DFT results

4H-carborundum, Cl_{C}–Sc_{Si} complex, 4H polytype, charge +2, on the C site with 4 Si at 1.89 Å and the Si site with 4 C at 1.88 to 1.89 Å by DFT-r2SCAN → Q_Si (Bader, single atom at r = 4.5 Å from the defect centre) 2.74 e
OH-terminated bixbyite In2O3(111) with a bridging OH density of 3.4 nm⁻², Si atom (in C4H12NSi; bonded to 2 H and N, and to O of the surface) of the adsorbed product of the step O-H* + SiH2(NEt2)2 → O-SiH2(NEt2)* + HNEt2, coverage 0.56 per nm² by r²SCAN on r²SCAN+rVV10 geometries (remark: the product may have lower forms) → ground-state QTAIM charge of Si 2.89 e, q_Bader(Si) with the core hole (hole charge included) 2.47 e, number of electrons gained by the adsorbate on core-hole formation from Bader analysis, which overestimates the charge transfer 0.36
adsorbate-free Si(111) (2×2) surface with adatoms and rest atoms, surface Si atom (bonded to 3 Si, and to O of the adsorbate; 1.1 Å below the adsorbate-free surface's top heavy atom) beside reacted MoO2Cl2 (split into ClMoO2 (on Si) and Cl (on Si)), coverage 0.65 per nm² by r²SCAN on r²SCAN+rVV10 geometries (remark: the real surface's full reconstruction is left out; other products may be lower) → ground-state QTAIM charge of Si 0.82 e
Ge(100)-(2×1), with one OH and one H on each dimer, and every OH on the same side of the row, Si atom (in SiH4, which has no bond to the surface; bonded to 4 H) of reacted Si2H6 (split into H3OSi (with OH from the slab, on Ge) and H4Si (with no bond to the surface)), coverage 0.78 per nm² by r²SCAN on r²SCAN+rVV10 geometries (remark: other products may be lower) → ground-state QTAIM charge of Si 2.59 e, q_Bader(Si) with the core hole (hole charge included) 1.68 e, number of electrons gained by the adsorbate on core-hole formation from Bader analysis, which overestimates the charge transfer 0.20
Si0.5Ge0.5(100) slab with one Si-bound OH and one Ge-bound H per dimer, alternating between the two sides of the row, Si atom (in SiH3; bonded to 3 H, and to O of the surface) of reacted Si2H6 (split into SiH3 (on Si) and H4OSi (with OH from the slab, with no bond to the surface)), coverage 0.82 per nm² by r²SCAN on r²SCAN+rVV10 geometries (remark: one random arrangement of the alloy; other products may be lower) → ground-state QTAIM charge of Si 2.78 e, q_Bader(Si) with the core hole (hole charge included) 2.12 e, number of electrons gained by the adsorbate on core-hole formation from Bader analysis, which overestimates the charge transfer 0.40
pristine β-Si3N4(10-10), surface Si atom (bonded to 3 N; 0.1 Å below the adsorbate-free surface's top heavy atom; one of 2 alike) beside reacted SiH4 (split into SiH3 (on N) and H (on Si)), coverage 0.76 per nm² by r²SCAN on r²SCAN+rVV10 geometries (remark: other products may be lower) → ground-state QTAIM charge of Si 2.97 e, q_Bader(Si) with the core hole (hole charge included) 2.84 e, peak-to-peak variation of the initial-state silicon 2p3/2 shift among like atoms 0.30 eV
amorphous SiO2 with 4.1 Si-CH3 groups/nm², surface Si atom (bonded to 3 O, and to O of the adsorbate; 1.5 Å below the adsorbate-free surface's top heavy atom) beside reacted NO (turned into CH3NO (with CH3 from the slab, on Si)), coverage 0.69 per nm² by r²SCAN on r²SCAN+rVV10 geometries (remark: one small patch, and a learned potential made the glass; other products may be lower) → ground-state QTAIM charge of Si 3.20 e, q_Bader(Si) with the core hole (hole charge included) 3.43 e
monoclinic hafnium(IV) oxide in P21/c, Si_{Hf}–Si_{Hf} complex, charge -2, atom: Si with 3 O at 1.76 to 1.81 Å, part of the defect by DFT-r2SCAN → Si Bader charge q (ground state) 1.81 e